{"formula": "Sc5As4S", "sg": "I4/m", "xc": "LDA", "N(E) within ~0.2 eV of EF [states/eV per atom]": 0.222}
{"formula": "alpha-Po", "case": "(311) face, 6.0 Å film", "xc": "LDA", "N(E) within ~0.2 eV of EF [states/eV per atom]": 0.309}
{"formula": "Ir-Pt compound Ir₃Pt", "sg": "I4/mmm", "case": "(100) face, 7.7 Å film", "xc": "HSE06", "N(E) within ~0.2 eV of EF [states/eV per atom]": 1.093}
{"formula": "Y2Pt4InAl", "case": "(10-10) film, about 8 Å thick, with Ag for the outermost Pt", "xc": "PBEsol", "N(E) within ~0.2 eV of EF [states/eV per atom]": 0.577}
{"formula": "Mg-Ru-Ga compound MgRuGa", "sg": "Amm2", "case": "(100) face, 14.7 Å film", "xc": "HSE06", "N(E) within ~0.2 eV of EF [states/eV per atom]": 0.283}
{"formula": "bcc V", "case": "(111) face, 12.0 Å film", "xc": "PBEsol", "N(E) within ~0.2 eV of EF [states/eV per atom]": 1.624}
{"formula": "RhNiCuGa", "sg": "F-43m", "case": "(110) surface, 4.1 Å film", "xc": "optB88-vdW", "N(E) within ~0.2 eV of EF [states/eV per atom]": 0.960}
{"formula": "Ru-Pt-Ag compound Ru₂PtAg", "sg": "R3m", "case": "(112̄0) face, 4.1 Å film", "xc": "r²SCAN+SOC", "N(E) within ~0.2 eV of EF [states/eV per atom]": 1.243}